Computed values

Crystal & Symmetry & Method & Result \\
\hline
SbB$_4$As$_3$O$_{16}$ & P-4 & r2SCAN+rVV10 & cohesive energy 5.29 eV atom⁻¹ \\
Li$_2$Zn$_2$Ga$_3$P$_5$ & I-4m2 & r2SCAN+rVV10 & cohesive energy 3.33 eV atom⁻¹ \\
TiWMoC3 & R3m & DFT-r2SCAN & cohesive energy 7.29 eV atom⁻¹; DOS at the Fermi level 0.112 per eV per atom \\
calcium niobium oxynitride & Cc & r2SCAN+rVV10 & cohesive energy 6.50 eV atom⁻¹ \\